At the harmonic transition-state theory on r2SCAN+rVV10//rev-vdW-DF2 level, the reaction Rh(CH3C(CH2)CH3)F5* → RhF5* + CH3C(CH2)CH3* on Al/Rh-terminated RhAl(110) (remark: the same calculation in rev-vdW-DF2 missed its lab check on barriers; only an estimate, as no saddle converged) shows a log10(k$_1$/s⁻¹), forward step, T = 200 °C of 10.4, a log10(k$_1$/s⁻¹), forward step, T = 300 °C of 10.9, a log10(k$_1$/s⁻¹), forward step, T = 400 °C of 11.3 and a log10 k$_b$ (s⁻¹ per site, unit coverages) at 300 °C of 0.6.
According to harmonic transition-state theory on RPBE//rev-vdW-DF2, the bond scission of adsorbed AlF$_3$ that gives AlF$_2$* and F* on ruthenium (0001) has a log10(k$_1$/s⁻¹), forward step, T = 200 °C of 2.9, a log10(k$_1$/s⁻¹), forward step, T = 300 °C of 4.7, a log10(k$_1$/s⁻¹), forward step, T = 400 °C of 6.0, a log10 k$_b$ (s⁻¹ per site, unit coverages) at 300 °C of 11.7 and a log10 of the reactive uptake coefficient per gas-surface collision at T = 300 °C of -4.9.
At the harmonic transition-state theory on rev-vdW-DF2 level, SiI$_2$CH$_3$(a) → CH$_3$(a) + SiI$_2$(a) on the Si-terminated (111) surface of TiSi$_2$ with the C54 structure (remark: this method missed its lab check on barriers) shows a log10(k$_1$/s⁻¹), forward step, T = 200 °C of 2.5, a log10(k$_1$/s⁻¹), forward step, T = 300 °C of 4.3, a log10(k$_1$/s⁻¹), forward step, T = 400 °C of 5.5 and a log10 k$_b$ (s⁻¹ per site, unit coverages) at 300 °C of 7.0.
At the harmonic transition-state theory on r2SCAN+rVV10//rev-vdW-DF2 level, the conversion of adsorbed CH$_2$C(O)CHC(CH)O and adsorbed oxygen into adsorbed CH$_2$C(O)CHC(C)O and adsorbed OH on Mo(111) (remark: the same calculation in rev-vdW-DF2 missed its lab check on barriers) shows a log10(k$_f$/s⁻¹) at 200 °C, per site at unit coverages of 2.9, a log10(k$_f$/s⁻¹) at 300 °C, per site at unit coverages of 4.7, a log10(k$_f$/s⁻¹) at 400 °C, per site at unit coverages of 5.9 and a log10 k$_b$ (s⁻¹ per site, unit coverages) at 300 °C of 2.2.
According to harmonic transition-state theory on RPBE//rev-vdW-DF2, the reaction Rh(cod)(Cp)* → Rh(cyclo[CH2CH2CHCHCH2CHCHCH])(Cp)* + H* on Rh(111) precovered with 5.7 NH per nm² (1.57 nm² cell, cod: 1,5-cyclooctadiene) (remark: may be too fast, as any rise to the separated fragments isn't counted; the reactant is unbound in this method, so this means little) has a log10(k$_1$/s⁻¹), forward step, T = 200 °C of -5.4, a log10(k$_1$/s⁻¹), forward step, T = 300 °C of -2.2 and a log10(k$_1$/s⁻¹), forward step, T = 400 °C of 0.1.
At the harmonic transition-state theory on r2SCAN+rVV10//rev-vdW-DF2 level, SiBrCl$_2$(a) → SiCl$_2$(a) + Br(a) on the Si-terminated (112) face of the tetragonal polymorph of MoSi$_2$ (remark: the same calculation in rev-vdW-DF2 missed its lab check on barriers) shows a log10(k$_1$/s⁻¹), forward step, T = 200 °C of 10.0, a log10(k$_1$/s⁻¹), forward step, T = 300 °C of 10.4, a log10(k$_1$/s⁻¹), forward step, T = 400 °C of 10.7 and a log10 k$_b$ (s⁻¹ per site, unit coverages) at 300 °C of 6.7.
At the harmonic transition-state theory on r2SCAN+rVV10//rev-vdW-DF2 level, the reaction C2H4* → CH2CH* + H* on Ir(111) precovered with 3.9 CH3C per nm² (1.03 nm² cell) (remark: the same calculation in rev-vdW-DF2 missed its lab check on clean surfaces' barriers) shows a log10(k$_1$/s⁻¹), forward step, T = 200 °C of 9.5, a log10(k$_1$/s⁻¹), forward step, T = 300 °C of 10.0, a log10(k$_1$/s⁻¹), forward step, T = 400 °C of 10.4 and a log10 k$_b$ (s⁻¹ per site, unit coverages) at 300 °C of 7.6.
According to harmonic transition-state theory on r2SCAN+rVV10//rev-vdW-DF2, *CH$_3$CH(CH$_3$)NCHCHNH → *CH$_3$CH(CH$_3$)NCHCHN + *H on the Ni/Si-terminated NiSi(111) facet (remark: the same calculation in rev-vdW-DF2 missed its lab check on barriers; the surface itself rearranges) has a log10(k$_1$/s⁻¹), forward step, T = 200 °C of 0.2, a log10(k$_1$/s⁻¹), forward step, T = 300 °C of 2.7 and a log10(k$_1$/s⁻¹), forward step, T = 400 °C of 4.4.
According to harmonic transition-state theory on r2SCAN+rVV10//rev-vdW-DF2, O atom transfer from adsorbed OSiO to the Al-terminated RuAl(100) surface, leaving SiO* (remark: the same calculation in rev-vdW-DF2 missed its lab check on barriers) has a log10(k$_1$/s⁻¹), forward step, T = 200 °C of -3.8, a log10(k$_1$/s⁻¹), forward step, T = 300 °C of -1.0, a log10(k$_1$/s⁻¹), forward step, T = 400 °C of 1.0 and a log10 k$_b$ (s⁻¹ per site, unit coverages) at 300 °C of 8.8.
At the harmonic transition-state theory on optB88-vdW//rev-vdW-DF2 level, *SiF$_2$I$_2$ → *SiF$_2$I + *I on the Co/Si-terminated CoSi(100) facet (remark: the same calculation in rev-vdW-DF2 missed its lab check on barriers) shows a log10(k$_1$/s⁻¹), forward step, T = 200 °C of 11.7, a log10(k$_1$/s⁻¹), forward step, T = 300 °C of 11.8, a log10(k$_1$/s⁻¹), forward step, T = 400 °C of 12.0, a log10 k$_b$ (s⁻¹ per site, unit coverages) at 300 °C of -1.9 and a log10 of the reactive uptake coefficient per gas-surface collision at T = 300 °C of 0.0.
According to harmonic transition-state theory on RPBE//rev-vdW-DF2, CHNH$_2$* → NH$_2$* + CH* on Co(0001) has a log10(k$_1$/s⁻¹), forward step, T = 200 °C of 5.8, a log10(k$_1$/s⁻¹), forward step, T = 300 °C of 7.1, a log10(k$_1$/s⁻¹), forward step, T = 400 °C of 8.1 and a log10 k$_b$ (s⁻¹ per site, unit coverages) at 300 °C of 2.4.
At the harmonic transition-state theory on RPBE//rev-vdW-DF2 level, CH$_3$O(a) → HCHO(a) + H(a) on the Si-terminated (112) face of the tetragonal polymorph of WSi$_2$ shows a log10(k$_1$/s⁻¹), forward step, T = 200 °C of -5.7, a log10(k$_1$/s⁻¹), forward step, T = 300 °C of -2.6, a log10(k$_1$/s⁻¹), forward step, T = 400 °C of -0.3 and a log10 k$_b$ (s⁻¹ per site, unit coverages) at 300 °C of 1.5.
At the harmonic transition-state theory on RPBE//rev-vdW-DF2 level, the reaction Al(C2H5)Br* → Al(C2H5)* + Br* on Al-terminated Al3Ta(110) (remark: the saddle has no imaginary mode on a rigid slab) shows a log10(k$_1$/s⁻¹), forward step, T = 200 °C of 9.7, a log10(k$_1$/s⁻¹), forward step, T = 300 °C of 10.2, a log10(k$_1$/s⁻¹), forward step, T = 400 °C of 10.6 and a log10 k$_b$ (s⁻¹ per site, unit coverages) at 300 °C of 12.5.
At the harmonic transition-state theory on RPBE//rev-vdW-DF2 level, H atom transfer from adsorbed CH$_3$OH to the Si-terminated Mo$_3$Si(110) surface, leaving CH$_3$O* shows a log10(k$_1$/s⁻¹), forward step, T = 200 °C of 6.1, a log10(k$_1$/s⁻¹), forward step, T = 300 °C of 7.3, a log10(k$_1$/s⁻¹), forward step, T = 400 °C of 8.2, a log10 k$_b$ (s⁻¹ per site, unit coverages) at 300 °C of 3.6 and a log10 of the reactive uptake coefficient per gas-surface collision at T = 300 °C of -8.4.
At the harmonic transition-state theory on optB88-vdW//rev-vdW-DF2 level, the reaction dmap* → CH3N(CH3)CH2CH(CH2)O* + H* on Al-terminated θ-CuAl2(001) (dmap: 1-dimethylamino-2-propoxide) (remark: the same calculation in rev-vdW-DF2 missed its lab check on barriers) shows a log10(k$_1$/s⁻¹), forward step, T = 200 °C of -2.9, a log10(k$_1$/s⁻¹), forward step, T = 300 °C of -0.1 and a log10(k$_1$/s⁻¹), forward step, T = 400 °C of 1.9.